First-principles data

[r²SCAN+rVV10] non-polar orthorhombic (Pbcn) HfO2 with Ce on 6.25% of the cation sites, with the dopants filling adjacent cation planes in turn, normal to the polar phase's b axis, stress-free, Hf30Ce2O64 cell: average Bader charge of Ce = 2.44 e, average Bader charge of Hf = 2.74 e, average Bader charge of O = -1.36 e
[r²SCAN+rVV10] t-phase Hf₀.₅Zr₀.₅O₂ (space group P42/nmc) with 6.25 cation% Ce, coherent with the (001) plane of the polar phase at 0% biaxial strain, in its own most stable orientation, one SQS supercell (Hf₁₅Zr₁₅Ce₂O₆₄): average Bader charge of Ce = 2.42 e, average Bader charge of Hf = 2.73 e, average Bader charge of Zr = 2.69 e, average Bader charge of O = -1.35 e